DFT results

BEEF-vdW on rescaled rev-vdW-DF2 geometries run on one O-for-Al substitution 4.0 Å deep in Al3Ti(110) with Al termination, oxygen relaxes away from the ideal site (remark: the same calculation in rev-vdW-DF2 missed its lab check on pure metals) finished: energy to replace one aluminum atom with oxygen, using gaseous H2O minus H2 as the source and solid aluminum as the sink = 1.04 eV
DD-PBE0 run on a-In-Ga-Zn-O (In:Ga:Zn = 4:1:1) containing an H_i defect, average over sites (remark: a learned potential made the glass; not checked against measurements; only 5 of 28 sites gave a value; in r2SCAN it would probably ionise first at most sites; a larger cell would probably lower r2SCAN's barrier at most sites) finished: minimum barrier for a single hop converting M–H to hydroxyl, q = -1 = 1.24 eV
r2SCAN+rVV10 run on amorphous phase of SrTiO3, reaction Ti-O + H2O → Ti-OH + H-O of one molecule with one Ti-O bond, at one 1.8 Å bond picked for a low transition state, with the attacked Ti bonded to 5 O, and the leaving O to 1 Ti and 3 Sr at angles of 94°, 105° and 156° to the bond, in the product (remark: a learned potential made the glass; other bonds change too; the molecule splits at another bond first; the attacked bond doesn't fully break) finished: atoms-in-molecules (AIM) charge on the Ti undergoing attack = 2.31 e, net Bader charge on the departing O = -1.38 e, Bader effective charge of the O atom originating from the molecule = -1.34 e, Bader charge on the transferred H atom = 0.61 e
PBEsol on rescaled r2SCAN geometries run on WC [P-6m2], free-standing [2-1-10] nanowire (d = 1.21 nm), 32 atoms per unit cell, composition W16C16 (remark: functionals differ widely on its moments; its moments gain little, and may vanish with more k-points) finished: N(EF) = 0.531 states/(eV atom)
transition-state theory on HSE06-D3(BJ)//r2SCAN+rVV10 run on amorphous SiO2 with 4.1 OH/nm², reaction [C11H19O2]* + HfCl4 → Cl* + [C11H19O2]HfCl3 at a full inhibitor layer of 2,2,6,6-tetramethyl-3,5-heptanedione (enol) (bound by Hthd + OH* → C11H19O2* + H2O; 1.4 per nm²), 1.45 nm² periodic slab, gas held at 10 Pa (remark: not checked against measurements; an unconfirmed saddle; one patch of a glass that a learned potential made; the reference layer relaxed to a lower form; the slab has a lower form; with estimated vibrations) finished: log10 of net reaction events per site per second at 150 °C, disregarding competing reactions = -16.5, log10 of net reaction events per site per second at 250 °C, disregarding competing reactions = -13.6, log10 of net reaction events per site per second at 350 °C, disregarding competing reactions = -11.6
PBE0-D3(BJ)/SMD//B3LYP-D4 run on the aqueous cleavage of the Hf-O bond of Hf(OH)3-OZr(OH)3 (a cluster model of doped or mixed HfO2) by F⁻, 3 further explicit waters, etchant at 1 mol/L, a path on which the metal first binds the new group (remark: this method missed its lab check; includes the metal's uptake of water; the metal may hold too few waters; forms with a further bridge, which can be much lower, were left out) finished: ΔG(separated reactants → product complex) at 25 °C = -52.4 kJ/mol
LDA on r2SCAN geometries run on ZnO [P6_3mc], (0001) I2 intrinsic stacking fault, compressed by 3% perpendicular to the plane, with the work term for that constant stress included (remark: not checked against measurements) finished: planar fault energy = 64.2 mJ/m²
r2SCAN on r2SCAN+rVV10 geometries run on Si(111), with one OH on each top Si atom, surface O atom (bonded to Si, and to Mo of the adsorbate; 0.1 Å below the adsorbate-free surface's top heavy atom) beside the adsorbed product of the step O-H* + MoO2Cl2 → O-MoO2Cl* + HCl, coverage 0.87 per nm² (remark: an idealized termination; the product may have lower forms; less sure, as electrons probably drifted into a level that the hole pulls down) finished: q_Bader(O) with the core hole (hole charge included) = -0.80 e